Simulation summary

Sr2CrO5 (C2/m, monoclinic) by r2SCAN+U → average volume per atom 16.1 Å3/atom
FeAlO3 (R-3, rhombohedral) by r2SCAN+U → magnetization M 0.00 μB/atom; vs experimental value: FeAlO3 (orthorhombic, Pna21): saturation moment per atom 0.08 μB (powder, approximate, spontaneous magnetization per Fe)
Mg3WN4 (Pmn2_1, orthorhombic), substrate: ZnO(0001) by r2SCAN → strain ε at the optimal simple lattice match with ZnO(0001) 3.9 %, MCIA on ZnO(0001) (mismatch ≤ 2%) 181 Å²
normal spinel CoGa2O4, start: r²SCAN by spin-polarised G0W0 from r2SCAN (with r2SCAN+U's spin-orbit coupling added) → G0W0 quasiparticle band gap including spin-orbit coupling (r2SCAN starting point) 3.05 eV, energy separation between spin-up and spin-down conduction band minima from single-shot GW on r2SCAN with SOC 0.00 eV, E(lowest empty d) − E_CBM (G₀W₀/r²SCAN + SOC) 1.42 eV